DFT results

We ran PBEsol+DMFT on the (110) surface of CsFe2Se3 in Cmcm (14.8 Å film) and found that its largest lasting moment of a d shell in the paramagnet is 1.187 μB and its largest instantaneous moment of a d shell is 2.096 μB.